tetragonal MgZnBe2Se4 (I-4, no. 82) by r2SCAN+D3(BJ)-ATM → static dielectric constant 8